DFT results

rev-vdW-DF2 run on Ca2Pt3PdGe4 (space group C222) finished: density of states within about 0.4 eV of the Fermi level = 0.475 states/eV per atom